Al$_{2}$Cl$_{4}$Li$_{2}$SSe [P2]
functional: r²SCAN+rVV10
total magnetic moment per atom: 0.00 μB/atom

ordered Ba$_{0.8}$Ca$_{0.2}$O [R$\bar{3}$m]
functional: r²SCAN+rVV10
volume per atom: 19.4 Å3/atom